wurtzite AlN (P6₃mc, no. 186), Al-site W, charge +1, spin 1, about C3v symmetry, nucleus: N with 3 Al at 1.90 to 1.92 Å and 1 W at 1.97 Å, 1.97 Å from the atom with the most spin, mean of 3 alike by r²SCAN on HSE06 geometries → ¹⁴N quadrupole coupling constant e²qQ/h -0.48 MHz, local spin population from Voronoi analysis 0.091 electrons
hexagonal BN, H–B defect pair (Hᵢ–B_N), at the measured lattice, charge 0, spin 1/2, about Cs symmetry, nucleus: N with 3 B at 1.43 to 1.46 Å, 2.66 Å from the atom with the most spin, mean of 2 alike by r²SCAN on HSE06 geometries → ¹⁴N quadrupole coupling constant e²qQ/h 0.41 MHz, local spin population from Voronoi analysis 0.021 electrons